HgIr<sub>4</sub>P<sub>12</sub> (Im-3) | r2SCAN | formation enthalpy: -0.63 eV/atom
Cu<sub>2</sub>YLuS<sub>4</sub> (P3m1) | r2SCAN | formation enthalpy: -1.58 eV/atom
BiCuSn4Te6 (P63) | r2SCAN | formation enthalpy: -0.17 eV/atom
IrCa<sub>4</sub>N<sub>3</sub> (P2<sub>1</sub>/m) | PBEsol | formation enthalpy: -0.79 eV/atom
CuLi<sub>2</sub>As (P6<sub>3</sub>/mmc) | r²SCAN+rVV10 | formation enthalpy: -0.57 eV/atom
YAs<sub>2</sub>P<sub>3</sub> (P2<sub>1</sub>/m) | r2SCAN | formation enthalpy: -0.52 eV/atom
Al<sub>3</sub>Na<sub>2</sub>KF<sub>12</sub> (C2) | r2SCAN | formation enthalpy: -3.58 eV/atom
TlH2PO4 (Pca21) | r²SCAN+rVV10 | formation enthalpy: -1.69 eV/atom